Calculated properties

formula & space group & functional & computed smallest direct gap [eV] \\
\hline
ordered Sn₀.₇₅Ge₀.₂₅S₂ & P2/m, no. 10 & HSE06 hybrid DFT & 1.817 \\